Computed values

* gas-phase silylation Ir(EtCp)(CO)2 + SiH4 → Ir(SiH3)(CO)2 + EtCpH, EtCpH: 1-ethylcyclopentadiene: r2SCAN-D4//ωB97X-D3(BJ) (remark: not checked against measurements) ΔH_rxn at 298 K 137.8 kJ/mol
* Ru2Al3 (No. 139), one S atom captured by the Ru monovacancy, S coordination: 4 Ru + 5 Al, one Al atom shifted from Al site to Ru site: r2SCAN meta-GGA QTAIM atomic charge q(S) -0.88 e, sulfur atomic volume V from Bader partitioning 15.3 Å³